| Crystal | Symmetry | System | Method | Surface energy per unit area [J m⁻²] |
|---|---|---|---|---|
| Pt2In2As | P3m1 | (0001) surface | r²SCAN | 0.49 |
| (110)-oriented cubic Tl3BiO3 surface | P213 | - | r²SCAN | 0.15 |
| (10-12)-oriented hexagonal AlZr3N2 surface | P63/mmc | - | r²SCAN | 1.87 |
| AlSb | Cm | (111) surface | r2SCAN+rVV10 | 0.59 |
| (111)-oriented cubic RbBaSb surface | F-43m | - | r²SCAN | 0.23 |
| (20-21)-oriented hexagonal Cu3Ga surface | P63/mmc | - | r²SCAN | 1.42 |
| ZnBeS2 | I-42d | (102) surface | r2SCAN+rVV10 | 0.76 |
| (103)-oriented tetragonal SrPt2Ge2 surface | I4/mmm | - | r²SCAN | 0.70 |